DFT results

PBEsol on HSE06 geometries gives W on Hf's site in HfO2 [Pca21] (charge -1, spin 3/2, about C1 symmetry, nucleus: Hf with 7 O at 2.05 to 2.22 Å, 3.4 Å from the atom with the most spin) (remark: hardly checked against measurements for such a metal; the electron may be partly the host's own; the isotropic part lacks core polarization) an isotropic ¹⁷⁷Hf hyperfine coupling a of 11.0 MHz and an axial ¹⁷⁷Hf hyperfine coupling b (A∥ = a + 2b) of -0.24 MHz.